We ran perturbation theory (r²SCAN) on Sn2Cs2O3 [Pnma] and found that its ion-clamped dielectric constant passed to AMSET is 3.8.
When GaIn2Au3 [Cmcm] is calculated with DFT-r2SCAN, the net magnetization is 0.00 Bohr magnetons per atom.
When the (10-17) surface of ilmenite-type NaNbO3 [R-3] is calculated with DFT-r2SCAN, the surface energy per unit area is 0.56 J/m^2.
We ran phonons alone in r²SCAN, at 300 K on Ba4Nb3O10 [I4/mmm] and found that its r2SCAN electron mean free path at room temperature, including any spin-orbit correction is 10.8 nm and its phonon-limited electrical resistivity at room temperature (r2SCAN, including any spin-orbit correction) is 20.18 uOhm cm.